Simulation summary

Calculations on the first intermediate in the aqueous cleavage of the Si-O bond of Si(OH)3-OSi(OH)3 (a cluster model of SiO2) by acetic acid (3 further explicit waters, etchant at 1 mol/L, associative path; at this point: adduct) with B3LYP-D4/C-PCM yield a distance between the central Si and the leaving O of 1.661 Å.

Calculations on the third transition state in the aqueous cleavage of the Si-O bond of SiF3-OH by H3PO4 (3 further explicit waters, etchant at 1 mol/L, associative path; at this point: H transfer) with B3LYP-D4/C-PCM yield a distance between the central Si and the leaving O of 1.776 Å and an imaginary-mode frequency νi (magnitude) of 749 cm^-1.